AlGa2BSb4 (space group P3m1, no. 156)
functional: rev-vdW-DF2
density of states within about 0.2 eV of the Fermi level: 0.048 states/eV per atom